Computed values

We ran B2GP-PLYP-D3(BJ)//ωB97X-D3(BJ) on the gas-phase dissociative electron attachment e⁻ + BF(OH) → BF + OH⁻ (remark: not checked against measurements) and found that its thermochemical onset at 0 K is 2.36 eV.

We ran PBEsol ΔSCF on r2SCAN+rVV10 geometries on an As atom (in AsH; bonded to H, and to 3 Mo of the surface) of reacted AsH3 (split into AsH (on Mo) and 2 × H (on Mo)) on Mo(110), with half a layer of O in threefold hollows (2×1) (coverage 0.89 per nm²) (remark: not checked against measurements; other products may be lower) and found that its work-function-corrected As 3d5/2 binding energy shift vs. As with 3 bonded H neighbours in AsH3 vapour (Φ of the adsorbate-free surface added) is -3.27 eV.